Calculated properties

Q: What does PBEsol give for lithium chromium oxide (LiCrO₂) (space group C2/m, no. 12)?
A: The mean Li-site bond distance (CN = 2) is 2.058 Å.